{"compound": "ZnRu2V", "space_group": "P4/mmm", "system": "uniaxial [110] strain of -1%", "method": "HSE03", "lowest optical phonon at the zone centre (negative if imaginary) [cm⁻¹]": 92.64}